amorphous GeSe2, one NH3 molecule, at one cell's bottleneck, centred 2.26 Å from the nearest atom of the undisturbed glass, closest contact H to Se 2.66 Å by rev-vdW-DF2 on r²SCAN+rVV10 geometries (remark: not checked against measurements; a learned potential made the glass; one of the path's saddles is unconfirmed, so the barrier may be too low; a lower path may be missing) -> permeation barrier (highest point on the lowest-barrier path through the glass, relative to the free gas) 0.31 eV, overall diffusion barrier along the optimal minimum-energy path (MEP) through the glass, referenced to the lowest-energy site 1.11 eV
borosilicate glass with four B to 15 Si (modelled as Si30B8O72), one H2O molecule, at one cell's bottleneck, in a ring of 6 Si, 2 B and 8 O atoms, centred 2.18 Å from the nearest atom of the undisturbed glass, closest contact H to O 1.62 Å by rev-vdW-DF2 on r²SCAN+rVV10 geometries (remark: not checked against measurements; the glass is a bond-switching model) -> permeation barrier (highest point on the lowest-barrier path through the glass, relative to the free gas) 0.44 eV, overall diffusion barrier along the optimal minimum-energy path (MEP) through the glass, referenced to the lowest-energy site 0.96 eV